Simulation summary

r2SCAN run on interstitial oxygen in a monoclinic ZrO2(010) stack between TiN(001) electrodes, enriched by 5.5 O per nm², sheet concentration of 9.2×10¹³ cm⁻² in monoclinic-phase ZrO2, located 4.3 Å from the electrode's outer atomic plane at interface 1 (remark: one site in one model; the defect moves or rebonds away from this site; includes a wider rearrangement of the stack; only one void was searched; not checked against measurements) finished: formation energy at the electrode's Fermi level (against O2 molecules) = -1.52 eV
LAK run on Si replacing Hf in the TiN(001)/m-HfO2(010)/TiN(001) stack with 7.5 additional O per square nanometre, interface 1, m-HfO2 side, 3.4 Å from the electrode's surface plane, site bonded to 7 O, 9.4×10¹³ /cm² (remark: one site in one model; the defect moves or rebonds away from this site; includes a wider rearrangement of the stack; not checked against measurements) finished: formation energy at the electrode's Fermi level (against Si and hcp Hf) = 3.56 eV
r2SCAN run on oxygen vacancy in a metal-insulator-metal structure with amorphous HfO2 and Ru(0001) electrodes, 3-fold Hf-coordinated site in a-HfO2, 3.3 Å from the electrode's outermost plane at interface 2, 10.5×10¹³ cm⁻² (remark: one site in one model; not checked against measurements) finished: formation energy at the electrode's Fermi level (against O2 molecules) = 4.49 eV, scavenging energy to move this site's O into the electrode (negative if favourable) (between the electrode's inner atoms) = 5.41 eV, energy to move this site's O to the nearer interface (negative if favourable) = 1.22 eV
LAK run on Al on Hf's site in a stack of monoclinic HfO2(010) between W(110) electrodes with 5.6 more O per nm², 3.0 Å from the electrode's outer plane at interface 1, in the monoclinic HfO2, at a site bonded to 6 O, 9.4×10¹³ per cm² (remark: one site in one model; not checked against measurements) finished: formation energy at the electrode's Fermi level (against fcc Al and hcp Hf) = 1.69 eV
r2SCAN run on interstitial O in a stack of orthorhombic Hf0.5Zr0.5O2 between W(001) electrodes with 6.0 more O per nm², 3.0 Å inside the electrode from interface 1, 7.5×10¹³ per cm² (remark: one site in one model; includes a wider rearrangement of the stack; not checked against measurements) finished: formation energy at the electrode's Fermi level (against O2 molecules) = -0.10 eV
r2SCAN run on oxygen vacancy in an O-excess (6.2 nm⁻²) stack of amorphous Al2O3 between W(110) electrodes, 4-fold Al-coordinated site in a-Al2O3, 5.4 Å from the electrode's outermost plane at interface 1, 8.8×10¹³ cm⁻² (remark: one site in one model; includes a wider rearrangement of the stack; a lone defect's would differ; not checked against measurements) finished: formation energy at the electrode's Fermi level (against O2 molecules) = 4.75 eV, scavenging energy to move this site's O into the electrode (negative if favourable) (between the electrode's inner atoms) = 5.13 eV, energy to move this site's O to the nearer interface (negative if favourable) = 0.34 eV
HSE06 run on orthorhombic Hf0.5Zr0.5O2 MIM capacitor with (111)-oriented TiN electrodes, 5.6 added O atoms per nm² and one Hf replaced by Mg, interface 1, 3.0 Å from the electrode's outermost plane, site with 7 O neighbours, 6.3×10¹³ per cm² (remark: one site in one model; run without spin; a hybrid's energy for a metal is a doubtful reference; not checked against measurements) finished: formation energy at the electrode's Fermi level (against hcp Mg and hcp Hf) = -0.50 eV
HSE06 run on oxygen vacancy in an O-excess (1.1 nm⁻²) stack of amorphous SiO2 between Ru(0001) electrodes, mixed Ru/Si site (2 Ru, 1 Si), 1.8 Å from the electrode's outermost plane at interface 2, 10.5×10¹³ cm⁻² (remark: one site in one model; run without spin; not checked against measurements) finished: formation energy at the electrode's Fermi level (against O2 molecules) = 4.18 eV, scavenging energy to move this site's O into the electrode (negative if favourable) (between the electrode's inner atoms) = 5.34 eV, energy to move this site's O to the nearer interface (negative if favourable) = 1.31 eV
HSE06 run on O substituting for N in a stack of amorphous HfO2 sandwiched between TaN(001) electrodes, with 4.8 nm⁻² of excess O, mixed Hf/Ta site (1 Hf, 5 Ta), 0.9 Å from the electrode's outermost plane at interface 1, 8.0×10¹³ cm⁻² (remark: one site in one model; not checked against measurements) finished: formation energy at the electrode's Fermi level (against O2 molecules and N2 molecules) = -1.58 eV
r2SCAN run on H_i in an amorphous-Al2O3 stack bounded by Mo(110) electrodes, with 6.2 more O atoms per nm², 6.8 Å off the electrode's outermost plane at interface 1, located in a-Al2O3, 8.9×10¹³ per cm² (remark: one site in one model; a lone defect's would differ; only one void was searched; not checked against measurements) finished: formation energy at the electrode's Fermi level (against H2 molecules) = 0.48 eV
PBEsol run on C vacancy in a stack of monoclinic HfO2(001) between Ti3AlC(001) electrodes, 6-fold Ti-coordinated site in the electrode, 2.0 Å from interface 1, 7.5×10¹³ cm⁻² (remark: one site in one model; not checked against measurements) finished: formation energy at the electrode's Fermi level (against graphite) = 2.25 eV
r2SCAN run on Mo on Si's site in a stack of amorphous SiO2 between Mo(110) electrodes with 1.8 more O per nm², 4-fold O-coordinated site in a-SiO2, 9.1 Å from the electrode's outermost plane at interface 1, 8.9×10¹³ cm⁻² (remark: one site in one model; includes a wider rearrangement of the stack; not checked against measurements) finished: formation energy at the electrode's Fermi level (against bcc Mo and Si) = 5.18 eV
HSE06 run on interstitial oxygen in an a-Al2O3 stack contacted on both sides by TiN(001) electrodes, 7.4 Å off the electrode's outermost plane at interface 1, located in a-Al2O3, 8.6×10¹³ per cm² (remark: one site in one model; includes another atom's leaving its site; includes a wider rearrangement of the stack; a lone defect's would differ; only one void was searched; not checked against measurements) finished: formation energy at the electrode's Fermi level (against O2 molecules) = -5.29 eV